At the DFT (PBEsol) level, Si3C2Ge (P3m1) shows a formation energy of 0.17 eV/atom. According to DFT (PBE), MgCrF4 (Cmmm) has a spin polarisation near the Fermi level of 100 %. According to DFT (PBEsol), NiCO3 (R-3c) ((0001) in-plane biaxial strain of +0.5%) has a net magnetic moment of 0.00 μB/atom. At the rigid-ion Morse (force field) level, Ba2SrTi3O9 (Cm) (+1.5% biaxial strain in the (001) plane) (remark: doubtful) shows an energy relative to the unstrained cell of 3.728 meV/atom and a mean in-plane stress, positive in tension of 3.103 GPa. According to DFT (PBE), cubic double perovskite Ba2CdOsO6 has a net magnetic moment of 0.20 μB/atom. According to MACE-MPA-0 (machine-learned potential), CrFeO3 (R-3) (uniaxially strained by -1.2% along [0001]) has an energy relative to the unstrained cell of 0.649 meV/atom and a uniaxial stress, positive in tension of -1.641 GPa. According to DFT (PBE), WMoCo6 (P-6m2) (under an applied pressure of 20 GPa) has a volume of 10.8 Å³/atom. According to rev-vdW-DF2, ScGe2SbTe5 (P3m1) (-3% biaxial strain in the (0001) plane, other dimensions held) has an energy relative to the unstrained cell of 18.61 meV/atom and a mean in-plane stress, positive in tension of -3.583 GPa.